First-principles data

Formula	Space group	Functional	DOS near EF (about ±0.4 eV) [states/eV per atom]
LaPd4Zn8	C2/m	HSE06	0.391